DFT results

| formula | system | theory | remark | result |
|---|---|---|---|---|
| hydroxyl-covered monoclinic HfO2(-111) with OH densities of 2.3 nm⁻² (terminal) and 2.3 nm⁻² (bridging) | F atom (bonded to C; one of 6 alike) of intact adsorbed octafluorocyclobutane, coverage 0.76 per nm² | PBEsol ΔSCF on r2SCAN+rVV10 geometries | its lab check passed, but had no case like this | fluorine 1s ionisation energy referred to the adsorbate-free surface's vacuum level after calibration against a single measured line 694.21 eV |
| tetragonal (P42/nmc) Hf0.5Zr0.5O2 with N on 3.12% of the anion sites and compensating vacancies on 1.56% of the O sites | clamped to the polar phase's (001) plane at 0% biaxial strain, in its own lowest orientation, one quasi-random Hf16Zr16O61N2 cell | DFT-LDA | not checked against measurements | shortest axis of the pseudocubic unit cell 4.999 Å; intermediate-length cell edge in the pseudocubic setting 5.021 Å; longest pseudocubic axis 5.194 Å |